{"compound": "reactant complex of the gas-phase ligand exchange Mo((CH3)3CN)2(N(CH3)2)2 + SiH2Cl2 → Mo((CH3)3CN)2(N(CH3)2)Cl + SiH2ClN(CH3)2", "system": "singlet", "method": "ωB97X-D3(BJ)", "Mo–N distance (bond broken in the reaction) [Å]": 2.12, "Mayer bond order (MBO) of the Mo–N bond cleaved during the reaction": 0.56, "Si–Cl distance (bond broken in the reaction) [Å]": 2.11, "Mayer bond order (MBO) of the Si–Cl bond cleaved during the reaction": 0.94, "distance between the Mo and Cl atoms that become bonded in the reaction [Å]": 3.07, "MBO of the Mo–Cl bond that forms in the reaction": 0.25}